A C atom (in CH3; bonded to 3 H, and to Zn of the surface; one of 2 alike) of the adsorbed product of the step AlMe2* → AlMe* + Me* (earlier: AlMe3 monomer dissociates at its bond to Me) on clean wz-ZnO(10-10) surface (coverage 0.75 × 10¹⁴ cm⁻²) was studied in PBEsol ΔSCF on r2SCAN+rVV10 geometries (remark: not checked against measurements; the product may have lower forms), where its C 1s core-electron binding energy shift (ΔCEBE) relative to C attached to 3 H and Al in an isolated Al(CH3)3 molecule equals -1.65 eV.

Within HISS, interstitial N in HfZrO4 (Pc) (net spin 0 μB at charge -1 and 1 μB at charge -2) (remark: one charge is never the lowest (negative U); such values missed their lab check) is found to have a vertical optical ionization energy, electron to the conduction band, initial charge state -2 of 4.95 eV.

V_Mo near the a-HfO2/1L-MoS2 interface (3.1 Å from interface 2 on the monolayer MoS2 side, 6-fold S-coordinated site) was studied in r2SCAN+rVV10 (remark: one site in one model; the carrier is trapped on other atoms nearby; not converged with the cell's size; the same calculation in HSE06 missed its lab check), where its U_eff (q = 0) equals -0.09 eV, its U_eff (q = -1) equals 0.48 eV, its U_eff (q = -2) equals 0.45 eV and its U_eff (q = -3) equals 0.48 eV.

the transition state for the gas-phase ligand-exchange reaction WO2Cl2 + Ga(CH3)3 → WO2(CH3)Cl + Ga(CH3)2Cl (singlet pathway) was studied in ωB97X-D3(BJ), where its unsigned imaginary frequency ν_i equals 111 cm-1, its additional inter-reactant O–Ga bond distance equals 2.00 Å, its O-Ga MBO (additional reactant–reactant bond) equals 0.52 and its Hirshfeld charge of the first reactant fragment equals -0.21 e.

The aluminum interstitial in rhombohedral Sb2Te3 was studied in DD-RSH-CAM (remark: this charge state isn't settled), where its shortest Al–Te bond length, q = +3 equals 2.58 Å.

Within r2SCAN+rVV10, the antiparallel AbbA CbbC stacking of bilayer GaSe-prototype InS (stacking written from the bottom layer up, anion sites capitalized) is found to have a vertical distance between the nearest atomic planes of adjacent layers of 2.995 Å, an interlayer shear mode frequency in the rigid-layer approximation of 15.1 cm-1 and an interlayer breathing mode frequency in the rigid-layer approximation of 25.2 cm-1.

Within RPBE//rev-vdW-DF2, the reaction HfCp2(NH)Cl2* → Hf(HCl)Cp2NCl* on Hf/N-terminated HfN(100) (remark: the path's real top is probably higher; probably too high; only an estimate, as no saddle converged) is found to have an E_TS − E_IS, with the adsorbed reactant as initial state of 3.31 eV.

Within r2SCAN ΔSCF on r2SCAN+rVV10 geometries, an N atom (in C12H31MoN4; bonded to 2 C and Mo; accepting an H bond from O) of reacted Mo(NtBu)2(NMe2)2 (turned into C12H31MoN4 (with H from the slab, on O)) on amorphous Al2O3 surface with OH at an areal density of 7.2 nm⁻² (coverage 0.45 × 10¹⁴ cm⁻²) (remark: not checked against measurements; one small patch, and a learned potential made the glass; the surface is metastable, as it has a lower form; other products may be lower) is found to have a core-level N 1s binding-energy shift relative to N bonded to 2 C and Mo in gaseous Mo(NtBu)2(NMe2)2 of 0.31 eV, an initial-state part of the N 1s shift (relative to N bonded to 2 C and Mo in gaseous Mo(NtBu)2(NMe2)2) of 1.00 eV and a final-state (screening) part of the N 1s shift (relative to N bonded to 2 C and Mo in gaseous Mo(NtBu)2(NMe2)2) of -0.69 eV.

A surface O atom (bonded to H and Ta, and to Al of the adsorbate; 2.2 Å below the adsorbate-free surface's top heavy atom) beside the adsorbed product of the step O-H* + AlEt3 → O-AlEt2* + C2H6 on amorphous Ta2O5 with 4.7 OH per nm² (coverage 0.79 per nm²) was studied in r2SCAN on r2SCAN+rVV10 geometries (remark: one small patch, and a learned potential made the glass; the surface is metastable, as it has a lower form; the product may have lower forms), where its Bader atomic charge q(O) in the electronic ground state equals -1.43 e and its QTAIM charge of O in the presence of the core hole, including the hole's charge equals -0.87 e.

Cerium-site platinum in ceria (CeO2) was studied in DD-RSH-CAM (remark: spin-orbit coupling matters here, and is left out; less sure for a partly filled d or f shell; r2SCAN misplaces the host's 4f levels), where its trap level E_t − E_v (2+/0) equals 2.06 eV, its trap depth E_c − E_t (2+/0) equals 3.08 eV, its trap level E_t − E_v (0/2-) equals 2.14 eV and its trap depth E_c − E_t (0/2-) equals 2.99 eV.

Interstitial nitrogen diffusion in O2Ru (No. 136) (resting state: N_O + kicked-out O) was studied in r2SCAN + harmonic transition-state theory (remark: not checked against measurements; run without spin, though r2SCAN would give the crystal moments; most of the impurity would be trapped at vacancies, so a measured diffusivity would be lower), where its base-10 logarithm of the diffusivity D (m²/s) at 100 °C equals -24.9, its base-10 logarithm of the diffusivity D (m²/s) at 400 °C equals -16.7, its base-10 logarithm of the diffusivity D (m²/s) at 800 °C equals -12.9, its effective activation energy of diffusivity, −k_B d(ln D)/d(1/T), at 400 °C equals 1.37 eV and its log10 of the diffusion pre-exponential factor D_0 (m²/s) at 400 °C equals -6.5.

Within DFT (r2SCAN), F at the coincidence-lattice interface between Cu(111) and Si-terminated 3C-SiC(111) (area per solute 0.72 nm², supercell with 13:9 surface cells, rotation angle 13.9°, in-plane strains in SiC of -1.4% and -1.4%) (remark: not checked against measurements; an idealized interface, with no sites tried inside the SiC; the conductor would break within itself first; includes a transfer of charge that parted faces wouldn't have) is found to have a surface segregation energy E_seg^surf relative to substitution in bulk Cu, solute on the SiC fracture surface (negative if bound) of -4.99 eV.